Simulation summary

When C on O's site next to Y on Hf's site in monoclinic HfO2 [P21/c] (charge +2, spin 1/2, on the O site with 3 Hf at a mean 2.08 Å, about C1 symmetry, nucleus: O with 1 C at 1.41 Å and 3 Hf at 2.22 to 2.52 Å, 1.41 Å from the atom with the most spin) is calculated with HSE06, the ¹⁷O isotropic hyperfine coupling constant is -9.43 MHz, the electron–nuclear dipolar coupling constant T for ¹⁷O (A∥ = A_iso + 2T) is -14.3 MHz, the ¹⁷O quadrupole coupling constant is -7.72 MHz, the η is 0.55, the N↑ − N↓ in the atom's Voronoi cell is 0.087 electrons and the Ns↑ − Ns↓ in the atom's PAW sphere is 0.001 electrons. We ran binary-encounter-Bethe (BEB) theory on G0W0 levels//ωB97X-D3(BJ) on gaseous ZnEt(SMe) (name: ethyl(methanethiolato)zinc) (remark: not checked against measurements) and found that its σ_ion (total, electron impact, 10 eV) is 0.363 Å², its σ_ion (total, electron impact, 12 eV) is 1.26 Å², its σ_ion (total, electron impact, 15 eV) is 3.15 Å², its σ_ion (total, electron impact, 20 eV) is 6.81 Å², its σ_ion (total, electron impact, 30 eV) is 11.9 Å² and its σ_ion (total, electron impact, 50 eV) is 15.8 Å². We ran r2SCAN+rVV10 on the reaction Ga(CH3)2* → GaCH3* + CH3* (decomposition of an adsorbed fragment; the group's CH3 moves to a surface Ga atom that is three or more bonds from its site, and its Ga atom bonds to a surface Sb atom that is two bonds from its site) at two bonded surface atoms (Ga-CH3 and Sb-Ga(CH3)2) on otherwise clean GaSb(110) (1.58 nm² cell) and found that its R(C-Ga) in the transition-state geometry, new bond is 2.05 angstrom, its R(Ga-Sb) in the transition-state geometry, new bond is 4.39 angstrom, its R(Ga-C) in the transition-state geometry, bond broken is 2.72 angstrom and its lower bound on the magnitude of the imaginary frequency at the transition state is 69 cm-1. We ran PBEsol ΔSCF on r2SCAN geometries on Al on Si's site next to interstitial Li in α-quartz SiO2 [P3221] (charge 0, atom: Al with 4 O at 1.70 to 1.77 Å and 1 Li at 2.60 Å, part of the defect) (remark: such values missed their lab check, which had only other elements) and found that its Al 2p binding energy minus that of aluminum substituting for silicon in charge state -1 is 1.32 eV. When CH2C on aluminum-terminated D0₂₃-structured ZrAl3(110) is calculated with RPBE//rev-vdW-DF2 (remark: the same calculation in rev-vdW-DF2 missed its lab check), the formation energy w.r.t. CH4(g) + H2(g) is 2.92 eV. We ran rev-vdW-DF2 on the reaction Si2Cl6* → 2 SiCl3* on Co/Si-terminated CoSi(100) precovered with 0.6 iPr-dad per nm² (1.56 nm² cell, iPr-dad: 1,4-diisopropyl-1,4-diazabutadiene) (remark: this method missed its lab check on clean surfaces' barriers; the saddle is mainly another motion than the bond's breaking; the clean surface's cell may differ in width; further bonds break past the saddle) and found that its transition-state destabilisation relative to the clean surface, both energies referenced to the gas (positive = less stable) is 0.06 eV. We ran HSE06 ΔSCF on r2SCAN geometries on a Ga atom (neighbours O at 1.87, 1.90, 2.00 and 2.12 Å; H at 1.57 Å; nearest metal Ga at 3.00 Å; 1.57 Å from the defect) at interstitial H (charge -1; as H on metal; nearest metals Ga at 1.6 Å, Ga at 2.3 Å, Ga at 2.4 Å, Ga at 2.8 Å and Ga at 3.0 Å) in amorphous In-Ga oxide (In:Ga = 1:5) (remark: not checked against measurements; a learned potential made the glass; usually not the lowest form at this charge; without the cell's charged background, about 0.2 eV higher per unit of positive charge) and found that its Ga 2p XPS binding energy shift vs. the mean over Ga atoms in the defect-free film is -0.51 eV. When Zn4/Ir(111) (lowest form found, unreacted with the surface) is calculated with RPBE (remark: the same calculation in r2SCAN+rVV10 missed its lab check; a larger cell may hold a lower, longer shape), the Eb/n relative to isolated adatoms (positive = attractive) is 0.05 eV, the binding energy of one atom to the rest of the adsorbed cluster, relative to an isolated adatom (positive if bound) is 0.02 eV, the excess energy per atom relative to the bulk metal is -0.49 eV, the Eb = (E_slab + n E_atom − E_cluster/slab)/n is 1.23 eV and the reaction energy for dissociation into adsorbed fragments of 2 and 2 atoms is 0.24 eV. When the gas-phase dissociative ionization e⁻ + Ti(NHMe)(NMe2)3 → Ti(NMe2)3 + NHMe⁺ (rearranged) + 2 e⁻ is calculated with r2SCAN-D4//ωB97X-D3(BJ) (remark: not checked against measurements), the minimum energy thermochemically required for the reaction at 0 K is 9.73 eV. We ran r2SCAN on substitutional Ge on the La site neighboring substitutional N on the O site in hexagonal La2O3 (in its lowest form at each charge) (remark: not checked against measurements) and found that its relaxation volume ΔV_rel of the +2 charge state, Fermi energy at the valence band edge is 0.5 Å^3, its defect relaxation volume in charge state +2 at EF = E_CBM is 1.1 Å^3, its dΔE_f/dε for (001) in-plane biaxial strain (positive in tension), q = +2, εF = 0 at the VBM is 188 meV/%, its rate of change of the formation energy with uniaxial-stress tensile strain along [100], q = +2, Fermi energy at the valence band edge, lowest value over orientations is -44 meV/% and its formation energy change per unit tensile strain under [100] uniaxial stress, highest value over orientations, q = +2, EF at the valence band maximum is 89 meV/%. We ran r2SCAN on r2SCAN+rVV10 geometries on a C atom (in C4F6; bonded to 2 F and C, and to N of the surface; one of 2 alike) of reacted hexafluorobutadiene (turned into C4H4F6N2 (with H4N2 from the slab, on Si)) on NH2- and H-passivated Si(100)-2×1 (one of each per dimer, NH2 lining one side of the row and H the other) (coverage 0.85 per nm²) (remark: other products may be lower) and found that its Bader atomic charge q(C) in the electronic ground state is 1.57 e, its Bader charge on C in the core-hole state, including the charge of the hole is 0.48 e, its screening electrons gained by the adsorbate with the core hole (Bader count, which overstates charge transfer) is 0.94 and its initial-state ΔBE(C 1s) range across like atoms (max − min) is 0.21 eV. We ran harmonic transition-state theory on r2SCAN+rVV10//rev-vdW-DF2 on the reaction Ni(CO)4* → Ni(CO)3* + CO* on Si-terminated NiSi2(111) whose surface already holds 2.6 N(CH3)2 per nm² (1.15 nm² cell) (remark: the same calculation in rev-vdW-DF2 missed its lab check on clean surfaces' barriers; may be too fast, as any rise to the separated fragments isn't counted) and found that its log10 of the reactive sticking coefficient at 300 °C, neglecting site blocking by the layer is -7.6. When a Ga atom (neighbours O at 1.80, 1.82, 1.86 and 1.89 Å; nearest metal Zn at 2.90 Å; 3.65 Å from the defect) at interstitial H (charge +1; as a hydroxyl; nearest metals Ga at 2.6 Å, In at 2.7 Å, In at 2.7 Å, Ga at 3.0 Å and Zn at 3.4 Å) in amorphous InGaZnO4 is calculated with HSE06 ΔSCF on r2SCAN geometries (remark: not checked against measurements; a learned potential made the glass; includes a lasting rearrangement of the glass; without the cell's charged background, about 0.2 eV higher per unit of positive charge), the Ga 2p XPS binding energy shift vs. the mean over Ga atoms in the defect-free film is -0.08 eV. We ran r2SCAN+rVV10 with HSE06 band edges on substitutional Fe on the Al site in Al4Sb3As [P-43m] (an ordered alloy) (remark: spin-orbit coupling matters here, and is left out; less sure for a partly filled d or f shell; this method missed its lab check) and found that its ε(-/0) − Ev is 0.82 eV and its Ec − ε(-/0) is 0.60 eV. We ran TASK on r2SCAN+rVV10 geometries on heavily As-doped γ-InSe (R3m), [As] = 1.1×10²¹ cm⁻³ (6.25% of Se sites) (bulk layered crystal, periodic array of neutral dopants, site beside 3 In (in its layer's lower half, along z), at the undoped r2SCAN+rVV10 lattice, site symmetry 3m, no spin-orbit coupling) (remark: not checked against measurements; another form is close in energy, and other methods may prefer it; the mass is rough, as the band is strongly mixed) and found that its folding-corrected band slope dE/dk at the Fermi surface relative to the undoped band's is 1. When the gas-phase dissociation La(OH)(OEt)2 → La(OH)(OEt) + OEt is calculated with r2SCAN-D4//ωB97X-D3(BJ) (remark: not checked against measurements; a structure keeps a stray imaginary mode), the dissociation energy at 0 K is 4.36 eV. We ran HISS on Pd on In's site in bixbyite In2O3 [Ia-3] (on the In site with 6 O neighbours at a mean 2.18 Å, net spin 0 μB at charge +1 and 1 μB at charge 0) and found that its mass-weighted lattice relaxation ΔQ between the +1 and 0 charge states is 2.28 amu^½ Å and its largest atomic displacement between the +1 and 0 charge states is 0.27 angstrom. When a Si dangling bond back-bonded to two C and one O near the SiO2/3C-SiC(001) interface (0.8 Å into the 3C-SiC from interface 1, total charge 0, reaction: Si• + HF → Si-F + H) is calculated with r2SCAN (remark: one path at one site in one model; the released atom ends up bonded, not free; not checked against measurements), the forward energy barrier is 1.51 eV. When scission of the Si–P linkage in SiF3–PH2 (cluster representing Si:P) by the HF2⁻ anion in water (3 further explicit waters, etchant at 1 mol/L, associative path) is calculated with ωB97M-V/SMD//B3LYP-D4 (remark: this method missed its lab check), the ΔE_elec of the reactant complex vs. separated reactants is -16.7 kJ/mol, the ΔE_elec of the first intermediate (adduct) vs. separated reactants is -82.8 kJ/mol, the TS2 electronic energy relative to the reactant asymptote, Si-F formation with H transfer is -59.7 kJ/mol, the electronic energy of the second intermediate (adduct) relative to the isolated reactants is -87.0 kJ/mol, the E(TS3) − E(separated reactants) for the step with 2 H transfers is -71.6 kJ/mol and the electronic energy ΔE of the third reaction intermediate (adduct) measured from the separated reactants is -158.6 kJ/mol. We ran r2SCAN+rVV10 on the etch step NF3(g) → F (on 1 Si) + NF2 (on 1 Ge) (NF3 breaking its N-F bond) on bare (100) surface of Si0.5Ge0.5, p(2×2) reconstructed with tilted dimers (1.22 nm² cell) (remark: its k-points omit Γ, so the gap may be too wide; one random arrangement of the alloy) and found that its pre-reaction highest occupied energy level of the slab with respect to vacuum is -5.29 eV and its position of the slab's lowest empty level prior to reaction, with the vacuum level set to zero is -4.72 eV. When the recoil ejection of GaF from the surface of rearranged form of bare β-Ga2O3(010), then modified (O replaced by 2 F: 0.7 per nm²) (kick along the outward normal to the group GaF as a whole with ligands that it shared with its neighbours, which has 3 Ga-O and 1 F-Ga bonds to the surface and whose Ga lies 0.53 Å below the highest atom, 1.37 nm² cell at 0 K) is calculated with r2SCAN (remark: on a coarse k-mesh that may miss the band edges), the calculated VBM–CBM gap of the slab before the recoil kick is 2.02 eV. We ran RPBE//rev-vdW-DF2 on SiH2I2(ad) → SiH2I(ad) + I(ad) on RuSi(110) (CsCl prototype, Ru/Si-terminated) with CO precoverage 6.2 nm⁻² (0.97 nm² cell) (remark: the saddle has no imaginary mode on a rigid slab; the clean surface's value is doubtful) and found that its transition-state destabilisation relative to the clean surface, both energies referenced to the gas (positive = less stable) is 2.58 eV. When the reaction Hf* + 4 F* + Hacac(g) → Hf vacancy + HfF3(acac)(g) + HF(g) at a top Hf atom (originally bonded to 6 F; already out on the surface, 6.3 Å from its lattice site) on fluorinated monoclinic HfO2(-111), with 18.3 F per nm² (in a rebuilt form of the surface, 1.31 nm² cell) is calculated with r2SCAN+rVV10 (remark: this method missed its lab check on which materials etch; the surface has many rebuilt forms, and lower ones may exist; the surface is metastable, as it has a lower form), the overall reaction energy, normalized per atom removed is 2.29 eV. We ran rev-vdW-DF2//r2SCAN+rVV10 on ClF3 on pristine hexagonal wurtzite ZnO(10-10) (coverage 0.75 per nm², intact) (remark: not checked against measurements; at best metastable, as a reacted form is lower in r2SCAN+rVV10) and found that its E_slab+ads − E_slab − E_ads,free is -2.00 eV.